Computed values

Compound & Symmetry & Case & Method & Remark & Result \\
\hline
triclinic Ni$_2$Pt$_3$Fe & #1 & chemically ordered, Cm & PBEsol & - & volume per atom 13.1 Å3/atom \\
Ti3Fe4Ga & P4/mmm & +3% biaxial strain in the (001) plane & r²SCAN & - & theoretical VBM–CBM gap 0.00 eV \\
D019 Ir$_3$W & - & - & PBEsol+SOC & doubtful & density of states within about 0.2 eV of the Fermi energy 0.609 states/eV per atom \\
tetragonal CaCu$_2$GeTe$_4$ & #121 & - & r2SCANh & - & theoretical direct gap E$_g$,dir 1.456 eV \\